Simulation summary

## titanium mononitride (TiN) (space group Fm-3m), compression ∥ [110], all other σ_ij = 0
r²SCAN results
elastic strain energy per atom under a compressive strain of 12%: 249.3 meV atom⁻¹
elastic strain energy per atom under a compressive strain of 14%: 352.0 meV atom⁻¹
elastic strain energy per atom under a compressive strain of 16%: 474.4 meV atom⁻¹
elastic strain energy per atom under a compressive strain of 18%: 614.2 meV atom⁻¹